Simulation summary

formula  symmetry  case  functional  remark  result
Li₂YScS₄  P2/m  -  hybrid DFT (HSE06)  -  theoretical least direct gap 2.72 eV; theoretical band gap with spin-orbit coupling 2.66 eV
monoclinic Gd₂WO₆  -  gadolinium-155 Mössbauer spectra  DFT (r2SCAN)  -  mean isomer shift against a source in SmPd3 0.56 mm/s
RbYSnTe₃  P2₁/m  -  r2SCAN+rVV10  -  volume 38.1 Å³ per atom
ordered Hf₀.₅Zr₀.₅Nb₇  Cmmm  -  DFT (r2SCAN)  -  plasma frequency 6.18 eV; rms Fermi velocity 4.40 ×10⁵ m/s; resistivity times mean free path 6.25 ×10⁻¹⁶ Ω m²; lowest plasma frequency 5.47 eV; highest plasma frequency 7.14 eV; resistivity times mean free path along best axis 4.62 ×10⁻¹⁶ Ω m²
Sc₂TaRu₃  P4/mmm  -  DFT (r2SCAN)  -  interband ε2 (0.5 eV) 37; interband ε2 (0.75 eV) 23; interband ε2 (1 eV) 17; interband ε2 (1.25 eV) 14; interband ε2 (1.5 eV) 19; interband ε2 (2 eV) 25
Fr₂NaTiF₆  C2/m  -  r2SCAN+U shifted to the HSE06 gap  -  onset of direct absorption at 1 per μm 7.82 eV; theoretical onset above band gap 4.60 eV; onset of direct absorption at 10 per μm 8.08 eV; direct absorption at 589 nm 0.00 per μm; efficiency of an ideal solar cell 0.5 μm thick by direct absorption 0.2 %
Cr₃Ga  Pm-3n  -  DFT (r2SCAN)  -  reflectance (450 nm) 49 %; reflectance (550 nm) 49 %; reflectance (633 nm) 47 %; reflectance (650 nm) 47 %
MoCoGe  Pnma  -  DFT (r2SCAN)  -  electrons per atom (filled shells, Ge 4p) 3.0; band centre from the Fermi level (filled shells, Ge 4p) -4.39 eV
TbNi₄Au  F-43m  -  DFT (r2SCAN)  4f moments left out  log moment slope with log volume 1.70; hydrostatic bulk modulus 160 GPa
CsSbH2Br8  P-1  -  r2SCAN+rVV10  -  field gradient Vzz (Cs) -6.96 ×10²¹ V/m²; field gradient's asymmetry (Cs) 0.65; quadrupole coupling size (Cs) 0.578 MHz; highest NQR line (Cs) 0.118 MHz; field gradient Vzz (Sb) -2.38 ×10²¹ V/m²; field gradient's asymmetry (Sb) 0.54
RbAgCeBr₆  P-31c  -  r2SCAN+rVV10  -  field gradient Vzz (Br) -9.08 ×10²¹ V/m²; field gradient's asymmetry (Br) 0.15; quadrupole coupling size (Br) 67.8 MHz; highest NQR line (Br) 34.0 MHz
SrUZrS6  P-31c  -  r2SCAN+rVV10  -  formation energy -1.70 eV per atom